According to r2SCAN, the metal atom (of those within 4 Å) whose 1s level changes most at interstitial H (charge +1) in non-crystalline In-Zn oxide of metal composition In:Zn = 5:1 (remark: such values missed their lab check; a learned potential made the glass; some sites include a lasting rearrangement of the glass) has a ⁶⁷Zn QCC magnitude (C_Q), avg. of 7 sites where the metal is Zn of 26.4 MHz, a ⁶⁷Zn C_Q magnitude (min of 7 Zn sites) of 16.5 MHz, a max abs(C_Q) of ⁶⁷Zn over 7 sites where the atom is Zn of 55.4 MHz and a ⁶⁷Zn C_Q magnitude std. dev. (1σ, 7 Zn sites) of 14.9 MHz.
At the r2SCAN level, the metal atom (of those within 4 Å) whose 1s level changes most at interstitial H (charge +1) in a-In–Ga–Zn–O with cation ratio In:Ga:Zn = 1:1:2 (remark: such values missed their lab check; a learned potential made the glass; some sites include a lasting rearrangement of the glass) shows a ⁶⁷Zn QCC magnitude (C_Q), avg. of 17 sites where the metal is Zn of 23.0 MHz, a ⁶⁷Zn C_Q magnitude (min of 17 Zn sites) of 12.6 MHz, a max abs(C_Q) of ⁶⁷Zn over 17 sites where the atom is Zn of 50.0 MHz, a ⁶⁷Zn C_Q magnitude std. dev. (1σ, 17 Zn sites) of 9.2 MHz, a mean absolute ⁷¹Ga quadrupolar coupling constant C_Q over 11 sites where that atom is Ga of 17.1 MHz and a magnitude of the weakest ⁷¹Ga NMR quadrupolar coupling C_Q among 11 such Ga sites of 6.9 MHz.